RPBE ΔSCF on r²SCAN+rVV10 geometries predicts that a C atom (bonded to 3 H and C; C-C 1.52 Å) of gaseous N,N'-di-tert-butylacetamidine (HtBu-amd) (isolated molecule) has a C 1s BE (vs. E<sub>vac</sub>, one-point calibration to experiment) of 290.50 eV and a C 1s XPS peak shift in binding energy, referenced to C with 4 bonded H neighbours in CH<sub>4</sub> vapour of -0.34 eV. binary-encounter-Bethe (BEB) theory on Hartree-Fock orbitals with an ωB97M-V threshold gives gaseous Al(SH)2 (name: bis(sulfanyl)aluminium) (remark: not checked against measurements) a total electron-impact ionization cross section Q<sub>ion</sub>(50 eV) of 11.3 Å², a total electron-impact ionization cross section Q<sub>ion</sub>(70 eV) of 11.2 Å², a total electron-impact ionization cross section Q<sub>ion</sub>(100 eV) of 10.3 Å², a total electron-impact ionization cross section Q<sub>ion</sub>(200 eV) of 7.54 Å², a total electron-impact ionization cross section Q<sub>ion</sub>(500 eV) of 4.15 Å² and a total electron-impact ionization cross section Q<sub>ion</sub>(1000 eV) of 2.45 Å². LAK predicts that F on N's site in a stack of amorphous HfO2 between TiN(001) electrodes with 5.2 more O per nm² (in the electrode's outer plane at interface 1, at a site bonded to 1 Hf + 5 Ti, 8.6×10¹³ per cm²) (remark: one site in one model; includes another atom's leaving its site; another form of the defect shifts it differently; includes a wider rearrangement of the stack; only its sign was checked against measurements) has an electron Schottky barrier shift (positive if the effective work function rises) of -0.43 eV. GGA-PBEsol predicts that L21 LuCu<sub>2</sub>In (remark: not checked against measurements) has an EPC constant λ of 0.324, an electron–phonon transport coupling parameter of 0.347 and an ω<sub>log</sub> of 10.9 meV.